[WC] tetragonal ordered Si0.5Ge2.5N4 (space group I-4, #82) (remark: doubtful: it includes the strain energy of another functional's geometry): energy relative to the composition-weighted average of Si3N4 and Ge3N4 in their I-43d forms = 3.453 meV atom⁻¹
[WC] tetragonal ordered Si2.5Ge0.5N4 (space group I-4, #82) (remark: doubtful: it includes the strain energy of another functional's geometry): energy relative to the composition-weighted average of Si3N4 and Ge3N4 in their I-43d forms = 3.792 meV atom⁻¹